DFT results

With optB88-vdW//r²SCAN+rVV10, we obtain for the reaction Hf(NMe2)4 → Hf(NMe2)3* + NMe2* (Hf(NMe2)4 = tetrakis(dimethylamido)hafnium) at a full inhibitor layer of methoxytrimethylsilane (bound by SiMe3(OMe) → SiC4H11O* + ½ H2; 2.5 per nm²) on bare Ru(0001) surface (supercell area of 1.57 nm²) (remark: not checked against measurements; the inhibitors move aside, over an unknown barrier) a reaction energy (from the separated reactants to the adsorbed products) of -0.20 eV.
With rev-vdW-DF2, we obtain for the reaction MoH2(Cp)* → MoH2* + (Cp)* on Mo(110) (remark: this method puts whole depositions too far uphill) a reaction energy (each species adsorbed separately) of 0.02 eV.
Calculations on the reaction O-H* + Hf(NMe2)4 → O-Hf(NMe2)3* + HNMe2 (Hf(NMe2)4 = tetrakis(dimethylamido)hafnium) on amorphous SiO₂ with a methylated surface, used as a model of SiOCH, having 2.8 Si-CH₃ and 1.4 OH per square nanometer (supercell area of 1.45 nm²) with r²SCAN+rVV10 (remark: not checked against measurements; one patch of a glass that a learned potential made; the slab may have a lower form) yield a reaction energy (from the separated reactants to the adsorbed products) of -2.40 eV, a reaction energy (from the separated reactants to the separated products) of -1.59 eV and a desorption energy of the gaseous product of 0.82 eV.